crystal & case & method & remark & result \\
\hline
LiTa$_2$S$_4$ bilayer & - & r2SCAN+rVV10 & - & normal traction–separation stiffness 68.5 GPa/nm; interlayer shear stiffness 20.2 GPa/nm; spacing between the closest atomic planes of the two layers 2.947 Å \\
TaIr$_3$/boron phosphide (001) interface & - & r2SCAN with HSE06 band edges & this method failed its lab check & barrier height Φ$_{Bn}$ 1.31 eV; barrier height Φ$_{Bp}$ 0.64 eV \\
crystalline nickel gate electrode on a-HfO$_2$, interfacial oxygen 4.5 nm⁻² & - & r²SCAN & a learned potential made the glass; this method failed its lab check & effective work function 5.522 eV \\
bismuth telluride (0001) with a boron phosphide (110) overlayer & - & r2SCAN+rVV10 & - & interfacial work of separation 0.25 J/m2; shortest interatomic distance across the interface 3.25 Å; interface dipole potential 0.19 eV \\
chromia(0001) with a SnSb$_2$Te$_4$(0001) overlayer & - & r2SCAN+rVV10 & - & interfacial work of separation 0.51 J/m2; shortest interatomic distance across the interface 2.81 Å; interface dipole potential 0.09 eV \\
AlGaN$_2$(100) [wurtzite (11-20)]/ScAl$_3$N$_4$(010) [wurtzite (11-20)] heterostructure & - & r2SCAN+rVV10 with HSE06 band edges & - & barrier height for holes going from AlGaN$_2$ to ScAl$_3$N$_4$ 0.26 eV; barrier height for electrons going from ScAl$_3$N$_4$ to AlGaN$_2$ -0.39 eV \\
MoNi$_4$/AlGaSb$_2$(110) interface & - & r²SCAN & - & interfacial energy σ 0.67 J/m2 \\
P-4m2 AlGaAs2(100) [zincblende (110)] on Amm2 BaTiO3(010) & - & r2SCAN+rVV10 & - & interfacial work of separation 1.65 J/m2; shortest interatomic distance across the interface 1.81 Å; interface dipole potential 1.82 eV \\
AlGaN$_2$(010) [wurtzite (10-10)] with an aluminum tetraoxycarbide (110) overlayer & - & r2SCAN+rVV10 & - & interfacial work of separation 1.25 J/m2; shortest interatomic distance across the interface 1.89 Å; interface dipole potential 1.23 eV \\
hafnium silicate (110) with a TiTc(100) overlayer & - & r2SCAN+rVV10 & - & shortest interatomic distance across the interface 2.09 Å; interface dipole potential -0.02 eV \\
SnY gate electrode on a-ZrO$_2$ & - & r²SCAN & a learned potential made the glass & separated-electrode WF 3.037 eV; rigid work of separation 2.527 J/m2 \\
iridium/gallium nitride (000$\bar{1}$) interface & - & r²SCAN & - & interfacial energy σ 1.42 J/m2 \\
platinum dialuminide/O-terminated diamond(111) interface & - & r2SCAN with HSE06 band edges & this method failed its lab check & barrier height Φ$_{Bn}$ 3.29 eV; barrier height Φ$_{Bp}$ 2.01 eV \\
scandium monogermanide (001) on top of indium monoselenide (0001) (P$\bar{6}$m2) & - & r2SCAN+rVV10 with HSE06 band edges & this method failed a lab check: a barrier's change between two metals on one substrate & barrier height Φ$_{Bn}$ -0.23 eV; barrier height Φ$_{Bp}$ 1.33 eV \\
trigonal silica(01$\bar{1}$1) with a lanthanum tristannide (110) overlayer & - & r2SCAN+rVV10 & - & shortest interatomic distance across the interface 2.22 Å; interface dipole potential -0.70 eV \\
indium phosphide (110)/aluminum antimonide (110) heterostructure & - & r2SCAN+rVV10 & this method missed its lab check & barrier height for electrons going from AlSb to InP -0.91 eV \\
F-43m AlSb(110) on I-42d CuAlTe2(110) & - & r2SCAN+rVV10 with dielectric-dependent hybrid r2SCAN band edges & this method missed its lab check & barrier height for electrons going from CuAlTe$_2$ to AlSb -0.25 eV \\
I-42d CdSnAs2(110) on F-43m InP(110) & - & r2SCAN+rVV10 with dielectric-dependent hybrid r2SCAN band edges & not checked against measurements & barrier height for holes going from CdSnAs$_2$ to InP 0.53 eV; barrier height for electrons going from InP to CdSnAs$_2$ -0.82 eV \\
La$_3$Sn$_7$/InAlAs$_2$(001) interface & - & r²SCAN & - & interfacial energy σ 0.24 J/m2 \\
MgY/zinc oxide (0001) interface & - & r2SCAN with HSE06 band edges & this method failed its lab check & barrier height Φ$_{Bn}$ -0.09 eV; barrier height Φ$_{Bp}$ 2.59 eV \\
yttrium orthosilicate (10$\bar{1}$) with a Ti$_5$Si$_4$(100) overlayer & - & r2SCAN+rVV10 & this method failed a lab check: work of separation & interfacial work of separation 1.89 J/m2 \\
Fm-3m Pt(100) on Pnnm RuP2(101) & - & r2SCAN+rVV10 & this method failed a lab check: work of separation & interfacial work of separation 3.77 J/m2 \\
ZrAl3 on ZnO(000-1) & - & r²SCAN & - & interfacial energy σ -3.14 J/m2 \\
a-Si$_{0.9}$Ca$_{0.1}$O$_{1.9}$ on silicon & - & r²SCAN & a learned potential made the glass; this method failed its lab check & insulator mass density ρ 2.307 g cm⁻³; ε$_∞$ of the gate dielectric 2.212 \\
InGa$_3$N$_4$(010) [wurtzite (11-20)] with a ZrIr$_3$(100) overlayer & - & r2SCAN+rVV10 & - & shortest interatomic distance across the interface 2.06 Å; interface dipole potential -0.16 eV \\
crystalline TaVN$_2$ gate electrode on a-HfO$_2$, interfacial oxygen 7 nm⁻² & - & r2SCAN with HSE06 band edges & a learned potential made the glass; doubtful & barrier height Φ$_{Bp}$ 2.945 eV \\
CrB2 on 4H-SiC(000-1) & - & r²SCAN & - & interfacial energy σ 1.74 J/m2 \\
yttrium dihydride/aluminum nitride (0001) interface & - & r²SCAN & - & interfacial energy σ 1.39 J/m2 \\
type-A NiSi$_2$ contact on Si(111), NiSi$_2$(111)∥Si(111), with Sn dopant atoms on interfacial Si sites & 1.95·10¹⁴ at./cm² & r²SCAN & an idealized interface; this method failed its lab check & electron Schottky barrier height 0.43 eV; Schottky barrier height for holes 0.35 eV \\
ML tin diselenide contacted by tantalum diselenide & - & r2SCAN+rVV10 & - & unrelaxed W$_{sep}$ 0.258 J/m2; interfacial separation d$_{int}$ 3.398 Å; WF of the contact 5.604 eV; VL shift on addition of the two-dimensional layer -0.045 eV \\
junction between Cd$_{0.25}$Mg$_{0.75}$S$_{0.875}$Se$_{0.125}$ and germanium on a (110) Ge substrate & - & HSE06 + spin-orbit coupling & - & barrier height for holes going from Cd$_{0.25}$Mg$_{0.75}$S$_{0.875}$Se$_{0.125}$ to Ge -2.562 eV; calculated E$_g$(Cd$_{0.25}$Mg$_{0.75}$S$_{0.875}$Se$_{0.125}$) 3.524 eV; calculated E$_g$(Ge) 0.716 eV \\
zinc tin antimonide (110)/aluminum antimonide (110) heterostructure & - & HSE06 & not checked against measurements & barrier height for holes going from ZnSnSb$_2$ to AlSb 0.49 eV; barrier height for electrons going from AlSb to ZnSnSb$_2$ -0.71 eV \\